{"compound": "rhombohedral Be₃Zn₄Se₃Te₄", "space_group": "R3m, no. 160", "method": "PET-MAD-S 1.6 (machine-learned potential)", "volume per atom [Å³/atom]": 23.5}
{"compound": "Ta3W3Ti2", "space_group": "Immm", "system": "at 12 GPa", "method": "PBEsol", "volume per atom [Å³/atom]": 15.7}